Computed values

transition-state theory on rev-vdW-DF2//r²SCAN+rVV10 predicts that hydridodimethylaluminium adsorbed on a full inhibitor layer of aniline (bound by aniline → C6H6N* + ½ H2; 5.4 per nm²) on clean Cu(111) (1.48 nm² cell, gas at 10 Pa) (remark: not checked against measurements; with estimated vibrations) has a log₁₀ of the equilibrium fractional surface coverage of the undissociated molecule at 250 °C, reactions excluded of -9.0.

r²SCAN+rVV10 gives the reaction Ru(tmm)(CO)3 → RuC7H6O3* (in which the surface's O-H bond parts; Ru(tmm)(CO)3 = tricarbonyl(trimethylenemethane)ruthenium) at a full inhibitor layer of (dimethylamino)trimethylsilane (bound by SiMe3(NMe2) + H* → SiC3H9* + C2H7N; 3.1 per nm²) on OH-terminated monoclinic HfO2(-111) (2.3 terminal and 2.3 bridging OH nm⁻²) (1.31 nm² cell) a TS bond length of the reacting C–O pair of 1.43 Å and a TS bond length of the reacting O–H pair of 1.21 Å.

rev-vdW-DF2//r²SCAN+rVV10 gives the reaction AlHMe2 → AlC2H6* + H* (AlHMe2 = hydridodimethylaluminium) at a full inhibitor layer of (dimethylamino)trimethylsilane (bound by SiMe3(NMe2) + H* → SiC3H9* + C2H7N; 2.8 per nm²), less one molecule per cell, on amorphous SiO2 with 4.1 OH per nm² (1.45 nm² cell) (remark: not checked against measurements; one patch of a glass that a learned potential made; the slab has a lower form) a TS energy relative to separated reactants of -0.16 eV, an energy barrier with respect to the adsorbed state of 0.67 eV, an ETS(inhibited) − ETS(uninhibited), each at its best site of -0.12 eV and a ΔE, separated reactants → adsorbed products of -1.25 eV.

r²SCAN+rVV10 gives the reaction [C6H6N]* + CoCp2 → C5H5* + [C6H6N]Co(C5H5)* (CoCp2 = bis(cyclopentadienyl)cobalt) at a full inhibitor layer of aniline (bound by aniline → C6H6N* + ½ H2; 1.9 per nm²) on clean Ru(0001) (1.57 nm² cell) an atoms-in-molecules (AIM) charge of the reacting Ru atom at the transition state of 0.10 e, an atoms-in-molecules (AIM) charge of the reacting N atom at the transition state of -1.17 e and an atoms-in-molecules (AIM) charge of the reacting Co atom at the transition state of 0.77 e.

transition-state theory on r²SCAN+rVV10 gives Mo(CO)6 adsorbed on a full inhibitor layer of butyltrihydroxysilane (bound by Si(nBu)(OH)3 → SiC4H11O3* + ½ H2; 5.6 per nm²) on clean TiN(100) (1.78 nm² cell, gas at 10 Pa) (remark: not checked against measurements; with estimated vibrations) a log₁₀ of the equilibrium fractional surface coverage of the undissociated molecule at 250 °C, reactions excluded of -10.3.

transition-state theory on rev-vdW-DF2//r²SCAN+rVV10 predicts that tetrakis(dimethylamido)hafnium adsorbed on a full inhibitor layer of aniline (bound by aniline → aniline*; 0.9 per nm²) on amorphous Al2O3 with 7.2 F per nm² (1.11 nm² cell, gas at 10 Pa) (remark: not checked against measurements; one patch of a glass that a learned potential made; the slab has a lower form; with estimated vibrations) has a log₁₀ of the equilibrium fractional surface coverage of the undissociated molecule at 250 °C, reactions excluded of -5.8.

transition-state theory on r²SCAN+rVV10 gives the reaction MoO2(acac)2 → C10H13MoO6* + H* (by C-H scission; MoO2(acac)2 = bis(acetylacetonato)dioxomolybdenum) at a full inhibitor layer of acetic acid (bound by AcOH → C2H3O2* + ½ H2; 7.4 per nm²), less one molecule per cell, on clean W(110) (1.48 nm² cell, gas at 10 Pa) (remark: not checked against measurements; with estimated vibrations) a log10 of the forward prefactor in s⁻¹ at 250 °C, with the adsorbed state as the initial state of 8.8 and a base-10 logarithm of the unimolecular rate constant from the adsorbed state in s⁻¹ at 250 °C of -3.7.

optB88-vdW//r²SCAN+rVV10 gives the reaction Ru(dmbd)(CO)3 → Ru(dmbd)(CO)2* + CO* (Ru(dmbd)(CO)3 = tricarbonyl(2,3-dimethylbutadiene)ruthenium) on bare TiC(100) (1.21 nm² cell) (remark: not checked against measurements) a ΔE, separated reactants → adsorbed products of -2.04 eV.

rev-vdW-DF2//r²SCAN+rVV10 gives the reaction MoO2Cl2 → MoOCl2(H)* + O* (in which the surface's Si-Ge bond parts, with what it took from the surface in brackets) at a full inhibitor layer of (dimethylamino)trimethylsilane (bound by SiMe3(NMe2) + H* → SiC3H9* + C2H7N; 3.3 per nm²), less one molecule per cell, on Si0.5Ge0.5(100) surface with each dimer's Si bearing OH and its Ge bearing H, on alternate sides of the dimer row (1.22 nm² cell) (remark: not checked against measurements; one random arrangement of the alloy; other bonds change too) a ΔE, separated reactants → adsorbed products of -0.78 eV.

transition-state theory on optB88-vdW//r²SCAN+rVV10 gives the reaction SiMe3(NMe2) → SiMe3* + NMe2* (SiMe3(NMe2) = (dimethylamino)trimethylsilane) on non-crystalline Ta2O5 with 4.7 surface OH groups per square nanometer (1.27 nm² cell, gas at 10 Pa) (remark: r2SCAN+rVV10 missed its lab check on sticking probabilities; one patch of a glass that a learned potential made; the slab has a lower form; with estimated vibrations) a base-10 logarithm of the unimolecular rate constant from the adsorbed state in s⁻¹ at 250 °C of 4.0.

r²SCAN+rVV10 predicts that the reaction [C4H9S]* + Mo(CO)6 → [C4H9S]Mo(CO)5* + CO at a full inhibitor layer of butanethiol (bound by BuSH → C4H9S* + ½ H2; 5.9 per nm²) on clean Mo(110) (1.54 nm² cell) (remark: not checked against measurements; a structure isn't fully relaxed; from a constrained structure, not a true saddle) has a TS energy relative to separated reactants of 4.50 eV and an energy barrier with respect to the adsorbed state of 4.90 eV.

transition-state theory on rev-vdW-DF2//r²SCAN+rVV10 predicts that H2O adsorbed on a full inhibitor layer of 3-hexyne (bound by hexyne + H* → C6H11*; 2.7 per nm²) on amorphous WO3 with 4.1 OH per nm² (a model of tungsten's native oxide) (1.46 nm² cell, gas at 10 Pa) (remark: r2SCAN+rVV10 missed its lab check on layers' densities and losses; one patch of a glass that a learned potential made) has a log₁₀ of the equilibrium fractional surface coverage of the undissociated molecule at 250 °C, reactions excluded of -8.0.

r²SCAN+rVV10 predicts that the reaction Ru(C5H5)(CO)2* + H2 → RuH(C5H5)(CO)2* + H* (with that H on an atom that held the fragment) on β-Si3N4(0001) with 6.0 OH and 6.0 NH per nm², carrying the product of O-H* + RuCpEt(CO)2 → O-Ru(C5H5)(CO)2* + C2H6 (1.50 nm² cell) (remark: the slab has a lower form) has a dTS(H–O) of the bond formed in the reaction of 1.95 Å, a dTS(Ru–H) of the bond formed in the reaction of 2.26 Å, an interatomic H–H distance at the TS for a bond that breaks of 0.77 Å, a lower bound on the imaginary frequency of the transition state of 356 1/cm and a ZPE contribution to the energy of the transition state measured from the separated reactants of 0.09 eV.

transition-state theory on optB88-vdW//r²SCAN+rVV10 (no better than guessing on published processes) predicts that the initial uptake of SnCl4 with no inhibitor on H-terminated Ge(100)-(2×1) (one H per dimer atom) vs. a-SiO2 (4.1 OH/nm²) (precursor at 10 Pa) (remark: r2SCAN+rVV10 missed its lab check on sticking probabilities; first steps on ideal surfaces, not a film's selectivity; one patch of a glass that a learned potential made; the limits are for a further step that takes 1 s or no time; the slab has a lower form; this approach missed its lab check on selectivity; uptake on H-terminated Ge is rough; uptake on SiO2 may be too low) has a log10(uptake rate on H-terminated Ge / uptake rate on SiO2) at 250 °C (lower bound) of -3.5, a log10(uptake rate on H-terminated Ge / uptake rate on SiO2) at 400 °C (lower bound) of -2.4, a high end of the range of log10(rate of uptake on Ge with H termination / rate on SiO2) at 250 °C of -1.9 and a high end of the range of log10(rate of uptake on Ge with H termination / rate on SiO2) at 400 °C of -1.3.

rev-vdW-DF2//r²SCAN+rVV10 gives MoCl5 adsorbed on a full inhibitor layer of butanethiol (bound by BuSH + OH* → C4H9S* + H2O; 5.8 per nm²), less one molecule per cell, on La2O3(0001) (hexagonal, hydroxylated, 10.0 OH/nm²) (1.20 nm² cell) (remark: not checked against measurements; the slab has a lower form; the surface has many forms, and lower ones may exist) a molecular adsorption energy (negative if bound) of -0.75 eV.

transition-state theory on rev-vdW-DF2//r²SCAN+rVV10 gives the reaction C2H3O2* + H2O → AcOH + OH* at a full inhibitor layer of acetic acid (bound by AcOH → C2H3O2* + ½ H2; 7.2 per nm²) on clean Pt(111) (1.67 nm² cell, gas at 10 Pa) (remark: r2SCAN+rVV10 missed its lab check on layers' densities and losses; a higher saddle may lie on the way; includes a rearrangement of the surface) an Arrhenius Ea of the reaction from the adsorbed state at 250 °C of 0.67 eV and a base-10 logarithm of the unimolecular rate constant from the adsorbed state in s⁻¹ at 250 °C of 5.6.